low-density amorphous InGaZnO₄ (5.24 g/cm³) with an O vacancy, 168-atom sample no. 6, Fermi level at the conduction band minimum, against ½O2 | DFT-HSE06 (remark: a learned potential made the glass; not checked against measurements) | formation energy at the most stable site (charge 0): 2.45 eV